oxygen vacancy near the SiO2/GaN(1-100) interface, 2-coordinated site (all Si) in amorphous SiO2, 1.5 Å away from interface 1 by HSE06 (remark: one site in one model; a metastable level; a nearby site is lower; a lower state of another sort isn't counted; this method missed its lab check; includes rebonding) → vertical trap level above EV of GaN, charge state +1 → 0 3.22 eV, Franck-Condon relaxation energy in charge state 0 after the vertical transition from +1 2.21 eV, vertical trap level above EV of GaN, charge state 0 → +1 -0.08 eV, Franck-Condon relaxation energy in charge state +1 after the vertical transition from 0 1.09 eV, ΔQ between the relaxed geometries of charge states +1 and 0 8.5 amu^½ Å
interstitial H near the Al2SiO5/GaN(0001) interface, GaN side of interface 2, 0.3 Å in, N face (000-1) against Al2SiO5, bonds to 1 N when q = +1, to 1 Si when q = -1 by HSE06 (remark: one site in one model; one charge is only metastable; the H stays a proton, with its electrons on the stack's own atoms; this method missed its lab check; includes rebonding) → vertical trap level above EV of GaN, charge state 0 → +1 1.52 eV, Franck-Condon relaxation energy in charge state +1 after the vertical transition from 0 2.26 eV, ΔQ between the relaxed geometries of charge states +1 and 0 9.7 amu^½ Å
Ga vacancy near the interface of coherently strained Al0.5Ga0.5N on GaN(0001), 1.6 Å from interface 1 toward the Al0.5Ga0.5N interior, Ga-face ((0001)) GaN abutting Al0.5Ga0.5N, 4 N neighbour shell by HSE06 (remark: one site in one model; a metastable level; the defect moves or rebonds away from this site; this method missed its lab check; includes rebonding) → vertical trap level above EV of GaN, charge state +3 → +2 2.02 eV, Franck-Condon relaxation energy in charge state +2 after the vertical transition from +3 1.09 eV, vertical trap level above EV of GaN, charge state +2 → +3 -0.17 eV, Franck-Condon relaxation energy in charge state +3 after the vertical transition from +2 1.11 eV, ΔQ between the relaxed geometries of charge states +3 and +2 4.1 amu^½ Å
interstitial H near the HfO2/GaN(0001) interface, 1.1 Å into the amorphous HfO2 from interface 1, the Ga face, (0001), of GaN against HfO2, bonded to 1 O at charge +1, bonded to 1 Ga + 1 Hf at charge -1 by HSE06 (remark: one site in one model; a metastable level; the H stays a proton, with its electrons on the stack's own atoms; its depth differs with its charge; this method missed its lab check; includes rebonding) → vertical trap level above EV of GaN, charge state -1 → 0 0.03 eV, Franck-Condon relaxation energy in charge state 0 after the vertical transition from -1 1.63 eV, ΔQ between the relaxed geometries of charge states 0 and -1 11.6 amu^½ Å
Al-vacancy defect near the interface of pseudomorphically strained Al0.25Ga0.75N on GaN(0001), 3.5-Å depth in Al0.25Ga0.75N relative to interface 2, where Al0.25Ga0.75N meets the (000-1) N-face of GaN, 4 bonds to N by HSE06 (remark: one site in one model; a metastable level; the defect moves or rebonds away from this site; a broken-symmetry spin state; this method missed its lab check; includes rebonding) → vertical trap level above EV of GaN, charge state +2 → +1 1.97 eV, Franck-Condon relaxation energy in charge state +1 after the vertical transition from +2 1.01 eV, ΔQ between the relaxed geometries of charge states +2 and +1 12.0 amu^½ Å